We ran DFT (PBEsol) on Br3Cl3Cs2Pb2 [No. 115] and found that its density is 4.472 g/cm³, its nearest-neighbor distance averaged over all atoms is 3.089 Å, its a-axis length is 5.754 Å and its length of lattice vector c is 11.51 Å.
We ran DFT (PBEsol) on Cd4CsP3 [No. 166] and found that its density is 5.546 g/cm³, its nearest-neighbor distance averaged over all atoms is 2.708 Å, its a-axis length is 4.345 Å, its length of lattice vector c is 37.12 Å and its ⟨d⟩ from the Cs site to its 12 NNs is 3.763 Å.